crystal  system  functional  remark  log10 of the backward rate constant in s⁻¹ (300 °C, per site at unit coverages)  log10 of the reaction probability per collision from the gas (300 °C, if the layer doesn't block it)
surface step Si₃H₈* → SiH₃SiH₂* + SiH₃* on Si-terminated tetragonal WSi₂(112) with a preadsorbed O coverage of 12.9 nm⁻²  slab cell with a surface area of 1.24 nm²  harmonic transition-state theory on optB88-vdW//rev-vdW-DF2  the same calculation in rev-vdW-DF2 missed its lab check on clean surfaces' barriers; the surface itself rearranges; the layer rearranges into a higher form than its reference, and a lower one may exist; may include a further rebuilding of the surface; a lower path may have been missed; no saddle, and the path may rise further  -15.2  -25.9